Calculated properties

## Sr₄ZrTi₃O₁₂ [Pmmm], under biaxial strain of +0.5% in the (010) plane
r2SCAN meta-GGA results
energy relative to the unstrained cell: 0.591 meV/atom
mean in-plane stress, positive in tension: 1.796 GPa

## PdNiIn3 [P3m1], -1.5% uniaxial strain along [0001]
PET-OMAD-S (machine-learned potential) results
energy relative to the unstrained cell: 2.243 meV/atom
uniaxial stress, positive in tension: -2.660 GPa

## Y₂GeSiO₇ [Cm], under biaxial strain of -1% in the (001) plane
MACE-MPA-0 (machine-learned potential) results
energy relative to the unstrained cell: 1.559 meV/atom
mean in-plane stress, positive in tension: -1.769 GPa

## In₃GaSe₄ [P3m1], +1% axial strain in the [112̄0] direction
SevenNet-l3i5+D3(BJ) (machine-learned potential) results
energy relative to the unstrained cell: 0.401 meV/atom
uniaxial stress, positive in tension: 0.446 GPa

## HfZrO₄ [P4̄m2], under biaxial strain of +1.6% in the (001) plane
DFT-LDA results
energy relative to the unstrained cell: 10.36 meV/atom
mean in-plane stress, positive in tension: 9.393 GPa

## Ru₂PtAgAl [I4mm], +4.5% axial strain in the [110] direction
MACE-MPA-0 (machine-learned potential) results
energy relative to the unstrained cell: 12.63 meV/atom
uniaxial stress, positive in tension: 5.726 GPa

## MgZnO₂ [P4̄m2], +2% equibiaxial strain in (001), other strain components zero
DFT (PBE) results
energy relative to the unstrained cell: 7.436 meV/atom
mean in-plane stress, positive in tension: 4.871 GPa

## SiO2 [C2], +1% biaxial strain in the (001) plane
Tersoff (force field) results
energy relative to the unstrained cell: 1.274 meV/atom
mean in-plane stress, positive in tension: 1.097 GPa

## MgZn₅O₆ [R3], under biaxial strain of -2% in the (0001) plane
rigid-ion Morse (force field) results
energy relative to the unstrained cell: 5.619 meV/atom
mean in-plane stress, positive in tension: -3.975 GPa

## Rh₅B₄ [P6₃/mmc], -1.5% axial strain in the [112̄0] direction
DFT (PBEsol) results
energy relative to the unstrained cell: 1.485 meV/atom
uniaxial stress, positive in tension: -2.873 GPa

## Cd₂SSe [P3m1], -0.75% axial strain in the [0001] direction
PET-OMAD-S (machine-learned potential) results
energy relative to the unstrained cell: 0.310 meV/atom
uniaxial stress, positive in tension: -0.479 GPa

## HfMoO₅ [C2/m], -2.4% axial strain in the [100] direction
DFT (PBE) results
energy relative to the unstrained cell: 4.435 meV/atom
uniaxial stress, positive in tension: -3.877 GPa

## In₂GaAlS₅O [Cm], -2.4% axial strain in the [010] direction
SevenNet-l3i5 (machine-learned potential) results
energy relative to the unstrained cell: 3.508 meV/atom
uniaxial stress, positive in tension: -2.383 GPa

## In₄P₃As [Amm2], strained +3% in shear between [100] and [001]
GFN1-xTB (tight binding) results
energy relative to the unstrained cell: 2.147 meV/atom
shear stress: 0.868 GPa

## rhombohedral GeTe, +1% axial strain in the [112̄0] direction
SCAN results
energy relative to the unstrained cell: 0.720 meV/atom
uniaxial stress, positive in tension: 0.769 GPa

## Sn7Ge3Si6 [Pm], -1.5% biaxial strain in the (010) plane
PET-MAD-S 1.6 (machine-learned potential) results
energy relative to the unstrained cell: 4.416 meV/atom
mean in-plane stress, positive in tension: -1.758 GPa

## PbSnO₂ [P4mm], +1% axial strain in the [001] direction
PBE+D3 results
energy relative to the unstrained cell: 0.136 meV/atom
uniaxial stress, positive in tension: 0.214 GPa

## ZrTi₂CrC₄ [C2/m], under biaxial strain of -1% in the (001) plane
PET-OMat-S (machine-learned potential) results
energy relative to the unstrained cell: 3.237 meV/atom
mean in-plane stress, positive in tension: -4.995 GPa

## Y₃Sc₄N₇ [Cm], under biaxial strain of -1% in the (001) plane
SevenNet-l3i5 (machine-learned potential) results
energy relative to the unstrained cell: 3.137 meV/atom
mean in-plane stress, positive in tension: -3.911 GPa

## wurtzite CuCl, under biaxial strain of +1% in the (0001) plane
GFN1-xTB (tight binding) results
energy relative to the unstrained cell: 0.962 meV/atom
mean in-plane stress, positive in tension: 0.736 GPa

## LiTl₃Ga₃Bi [P4mm], strained +1.2% in shear between [110] and [001]
SevenNet-0 (machine-learned potential) results
energy relative to the unstrained cell: -0.803 meV/atom
shear stress: -0.035 GPa

## WMoSe4 [Pmma], +1% biaxial strain in the (100) plane
GFN1-xTB (tight binding) results
energy relative to the unstrained cell: 2.134 meV/atom
mean in-plane stress, positive in tension: 1.739 GPa

## KNaNb2O6 [R3m], +3.6% shear strain between [0001] and [1-100]
DFT (PBE) results
energy relative to the unstrained cell: 0.970 meV/atom
shear stress: 0.807 GPa

## CuAlCl₄ [P2/m], -1.2% axial strain in the [100] direction
DFT-LDA results
remark: doubtful: it includes the strain energy of another functional's geometry
energy relative to the unstrained cell: -0.553 meV/atom

## Zn₂SnO₄ [Pbam], under biaxial strain of -0.5% in the (001) plane
r2SCAN meta-GGA results
energy relative to the unstrained cell: 0.541 meV/atom
mean in-plane stress, positive in tension: -1.366 GPa

## NbCoAl [Amm2], +1% uniaxial strain along [010]
PET-OMat-S (machine-learned potential) results
energy relative to the unstrained cell: 1.077 meV/atom
uniaxial stress, positive in tension: 2.481 GPa

## AgInSeS [I2₁2₁2₁], under biaxial strain of +2% in the (010) plane
DFT (PBE) results
energy relative to the unstrained cell: 2.634 meV/atom
mean in-plane stress, positive in tension: 0.795 GPa

## rocksalt AgCl, +3% equibiaxial strain in (110), other strain components zero
PET-OMAD-S (machine-learned potential) results
energy relative to the unstrained cell: 12.02 meV/atom
mean in-plane stress, positive in tension: 2.911 GPa

## rhombohedral MoS₂, under biaxial strain of +2.25% in the (0001) plane
DFT-LDA results
energy relative to the unstrained cell: 14.51 meV/atom
mean in-plane stress, positive in tension: 6.211 GPa

## TiSnS₄ [I4̄], -3% axial strain in the [001] direction
PET-OMAD-S (machine-learned potential) results
energy relative to the unstrained cell: 0.956 meV/atom
uniaxial stress, positive in tension: -0.400 GPa

## TiAuCu₂ [P4/mmm], under biaxial strain of -3% in the (001) plane
MACE-MPA-0 (machine-learned potential) results
energy relative to the unstrained cell: 7.747 meV/atom
mean in-plane stress, positive in tension: -2.511 GPa

## MgZn₂O₃ [Cmc2₁], under biaxial strain of -2% in the (010) plane
rigid-ion Morse (force field) results
energy relative to the unstrained cell: 3.959 meV/atom
mean in-plane stress, positive in tension: -2.635 GPa